Computed values

formula & space group & system & theory & result \\
\hline
Ga7P4As2Sb & R3m & - & PET-OMat-S (machine-learned potential) & lowest zone-center optical phonon frequency (negative if imaginary) 33.90 cm-1; directionally averaged lattice thermal conductivity κL at room temperature 14.19 W m⁻¹ K⁻¹; basal-plane (⊥ c) lattice thermal conductivity at room temperature 16.59 W m⁻¹ K⁻¹; κL,c(300 K) 9.395 W m⁻¹ K⁻¹; average κL at room temperature (isotopically pure) 14.50 W m⁻¹ K⁻¹ \\
CsRbAg2Te2 & P-3m1 & - & PBEsol & lowest zone-center optical phonon frequency (negative if imaginary) 34.83 cm-1 \\
Nb-V-Mo compound Nb3VMo4 & P4/mmm & - & r²SCAN & lowest zone-center optical phonon frequency (negative if imaginary) 53.81 cm-1 \\
Ta-Mo compound TaMo3 & Immm & [010]–[001] shear strain: +4.5% & MACE-MPA-0 (machine-learned potential) & lowest zone-center optical phonon frequency (negative if imaginary) 154.5 cm-1 \\